Q: What does r2SCAN give for a substitutional nitrogen impurity (N_O) in amorphous InGaZnO4 (charge -1, as a nitride ion, with N bonded to Ga at 1.87 Å, Zn at 2.00 Å, Zn at 2.01 Å, In at 2.10 Å) (remark: a learned potential made the glass)?
A: The harmonic wavenumber of the highest localised defect vibration (host immobilised) is 673 1/cm and the net Bader charge of that nitrogen atom is -1.57 e.